| formula | space group | system | theory | HSE06 energy gap E_g of the underlying band structure [eV] |
|---|---|---|---|---|
| As2Te3 (diarsenic tritelluride) | P2_1/c | temperature: 300, bands: hse06, carriers: holes, doping: 19 | r2SCAN's bands fitted to HSE06's (without spin-orbit coupling) | 0.96 |
| BaAc3Co3NiC8 | P41 | temperature: 600, bands: hse06, carriers: electrons, doping: 19 | r2SCAN's bands fitted to HSE06's (without spin-orbit coupling) | 0.73 |
| ordered Mg0.75Cd0.25Sb | P2_1 | temperature: 300, bands: hse06, carriers: electrons, doping: 19 | r2SCAN's bands fitted to HSE06's (without spin-orbit coupling) | 1.07 |